Simulation summary

Crystal; Theory; Result
Pd3Au on Rh-covered Ru(0001); our DFT code (PBE); "d-band center ε_d -2.10 eV; lowest ΔE for place exchange with the second layer 0.86 eV; overpotential for ORR 0.660 V"
Ni3Ru/Ni(111) surface (T = 0 °C); VASP (RPBE); "d-band center ε_d -1.43 eV; lowest ΔE for place exchange with the second layer -0.02 eV; CO adsorption energy E_ads -1.71 eV; ν(C–O) of atop CO 2017 1/cm"
Pt3Sn/Re/Ir(111) slab strained by +2% and held at 50 °C; our DFT code (PBE); "d-band center ε_d -3.01 eV; lowest ΔE for place exchange with the second layer 1.28 eV; CO adsorption energy E_ads -0.942 eV; metal–CO stretching frequency for on-top CO 436 1/cm; ν(C–O) of atop CO 2049 1/cm"
Rh(111) at +2% strain, 180 °C; RPBE; "d-band center ε_d -1.69 eV; lowest ΔE for place exchange with the second layer 0.00 eV; CO adsorption energy E_ads -1.63 eV"
Au3Pd/Os(0001) system at a strain of +1% and a temperature of 150 °C; our DFT code (PBE); "d-band center ε_d -3.81 eV; lowest ΔE for place exchange with the second layer 1.59 eV; CO adsorption energy E_ads -0.890 eV; metal–CO stretching frequency for on-top CO 391 1/cm; coverage of CO 0.014 ML"
Pd3Rh/Pt/Ir(111) slab strained by +1.4% and held at 50 °C; our DFT code (PBE); "d-band center ε_d -2.05 eV; lowest ΔE for place exchange with the second layer -0.50 eV; CO adsorption energy E_ads -2.10 eV; metal–CO stretching frequency for on-top CO 512 1/cm; ν(C–O) of atop CO 2019 1/cm"
Rh/Ni/Ru(0001) under −2% strain at 190 °C; VASP (RPBE); "d-band center ε_d -1.55 eV; lowest ΔE for place exchange with the second layer -0.17 eV; CO adsorption energy E_ads -1.63 eV; ν(C–O) of atop CO 2040 1/cm"
Pd3Au/Ag/Pd(111) slab strained by −1% and held at 50 °C; VASP (RPBE); "d-band center ε_d -1.46 eV; lowest ΔE for place exchange with the second layer 0.08 eV; CO adsorption energy E_ads -1.44 eV; coverage of CO 0.28 ML"
Pd3Cu/Ir(111) system at a strain of +1.5% and a temperature of 180 °C; VASP (RPBE); "d-band center ε_d -1.91 eV; lowest ΔE for place exchange with the second layer 0.50 eV; metal–CO stretching frequency for on-top CO 427 1/cm; adsorbate desorption temperature 358 K"
Pd3Cu/Rh/Pt(111) under +2% strain; VASP (RPBE); d-band center ε_d -1.73 eV
Pt-covered Rh(111) at a strain of +2%; RPBE; "d-band center ε_d -2.38 eV; lowest ΔE for place exchange with the second layer 0.40 eV; OH adsorption energy relative to the scaling line 0.17 eV"
(111) surface of palladium at 200 °C; our DFT code (PBE); "d-band center ε_d -1.81 eV; lowest ΔE for place exchange with the second layer 0.00 eV; metal–CO stretching frequency for on-top CO 460 1/cm; adsorbate desorption temperature 611 K"
Ni3Au/Ni(111) (ε = −1.3%); our DFT code (PBE); "d-band center ε_d -1.54 eV; lowest ΔE for place exchange with the second layer 1.46 eV; OH adsorption energy relative to the scaling line 0.23 eV; overpotential for ORR 1.12 V"
Cu3Rh/Rh/Ir(111) at +1% strain, 250 °C; RPBE; "d-band center ε_d -1.97 eV; lowest ΔE for place exchange with the second layer 0.59 eV; CO adsorption energy E_ads -1.84 eV"
strained Rh/Ru(0001) (+1.5%) at T = 120 °C; our DFT code (PBE); "d-band center ε_d -2.02 eV; lowest ΔE for place exchange with the second layer 0.40 eV; CO adsorption energy E_ads -1.66 eV; ν(C–O) of atop CO 2021 1/cm; coverage of CO 0.75 ML"
Pt/Re/Rh(111) under −1% strain at 150 °C; our DFT code (PBE); "d-band center ε_d -3.20 eV; lowest ΔE for place exchange with the second layer 0.29 eV; CO adsorption energy E_ads -1.44 eV; metal–CO stretching frequency for on-top CO 503 1/cm; ν(C–O) of atop CO 2068 1/cm"